{"formula": "1T-ZrTe2", "case": "point defect Pb_{Zr}, dopant: Pb, 5.56%", "xc": "HSE12s", "density of electronic states g(E) within roughly 0.4 eV on either side of the Fermi level [states/eV per atom]": 0.203}
{"formula": "BV2", "sg": "#164", "xc": "PBEsol", "density of electronic states g(E) within roughly 0.4 eV on either side of the Fermi level [states/eV per atom]": 0.746}
{"formula": "Co2FeScC", "sg": "#123", "xc": "HISS", "density of electronic states g(E) within roughly 0.4 eV on either side of the Fermi level [states/eV per atom]": 0.152, "spin polarization ratio near the Fermi energy [%]": -8.32, "largest local spin magnetic moment μ_spin [Bohr magnetons]": 2.565}
{"formula": "MoIr2", "sg": "I41/amd", "xc": "PBEsol", "density of electronic states g(E) within roughly 0.4 eV on either side of the Fermi level [states/eV per atom]": 0.734}
{"formula": "Al6Ti", "sg": "#12", "case": "neutral point defect Va_{Al} (next to 10 Al and 2 Ti), 56-atom supercell", "xc": "vdW-DF-C09", "density of electronic states g(E) within roughly 0.4 eV on either side of the Fermi level [states/eV per atom]": 0.648}
{"formula": "MnAl", "sg": "Pm-3m", "case": "Hg substituting for Al, 1 in 16", "xc": "HSE06", "density of electronic states g(E) within roughly 0.4 eV on either side of the Fermi level [states/eV per atom]": 0.303, "spin polarization ratio near the Fermi energy [%]": -33.65, "net spin magnetisation per cell [Bohr magnetons]": 53.95, "largest local spin magnetic moment μ_spin [Bohr magnetons]": 3.559}
{"formula": "Be4B", "sg": "#129", "case": "point defect Zn_{Be} (11-fold site), dopant: Zn, 2.5%", "xc": "HSE06", "density of electronic states g(E) within roughly 0.4 eV on either side of the Fermi level [states/eV per atom]": 0.074}
{"formula": "BiWSc2O8", "sg": "#65", "case": "neutral point defect Va_{Sc}, 24-atom supercell", "xc": "optB88-vdW", "density of electronic states g(E) within roughly 0.4 eV on either side of the Fermi level [states/eV per atom]": 0.472}
{"formula": "Al8Cu3Ag2", "sg": "#65", "case": "point defect Pt_{Ag}, 1 out of 4", "xc": "HSE06", "density of electronic states g(E) within roughly 0.4 eV on either side of the Fermi level [states/eV per atom]": 0.221}
{"formula": "WC-type MoN", "sg": "#187", "case": "point defect Mg_{Mo}, 1 out of 27", "xc": "PBEsol", "density of electronic states g(E) within roughly 0.4 eV on either side of the Fermi level [states/eV per atom]": 0.513}
{"formula": "Pt2Sc3Mg", "sg": "#26", "case": "neutral point defect Pt_{Mg}, 24-atom supercell", "xc": "HSE06", "density of electronic states g(E) within roughly 0.4 eV on either side of the Fermi level [states/eV per atom]": 0.604}
{"formula": "BiSc2Ba3O9", "sg": "#164", "case": "point defect Sr_{Ba} (site 2 of 2), 1 out of 6", "xc": "rev-vdW-DF2", "density of electronic states g(E) within roughly 0.4 eV on either side of the Fermi level [states/eV per atom]": 0.565}